When GaAl3Sb2As2 (Pm) (+2% uniaxial strain along [010]) is calculated with r²SCAN, the volume is 26.3 Å³ per atom.
When Al3GaO6 (R-3, no. 148) is calculated with GGA-PBEsol, the volume is 8.9 Å³ per atom.
We ran LAK on Na2TaNbO6 (Pmm2, no. 25) and found that its volume is 12.8 Å³ per atom.
When W2Mo3 (C2/m, no. 12) (+2% axial strain in the [001] direction) is calculated with EAM (force field), the volume is 15.9 Å³ per atom.